DFT results

## trigonal CsHgS2O8 (#147)
hybrid DFT (HSE06) results
computed bandgap: 0.00 eV

## monoclinic Ir3Fe9B4 (#6)
DFT (r2SCAN) results
electronic DOS at the Fermi energy: 0.50 per eV per atom

## triclinic C16H14FeN6S4 (#2)
r2SCAN+rVV10 results
site-averaged Fe spin moment (incl. induced contributions): 4 Bohr magnetons

## CaZn4 (I4/mmm)
DFT (r2SCAN) results
V/N: 18.5 Å³/atom